First-principles data

PBE disordered spins, mean field predicts that Mn2Au in I4/mmm (transition: Néel) has a Néel temperature in the mean-field approximation from disordered local moments of 2352 K.
r2SCAN disordered spins, mean field predicts that CsMn2N2 in I4/mmm (transition: Néel) has a Néel temperature in the mean-field approximation from disordered local moments of 1357 K.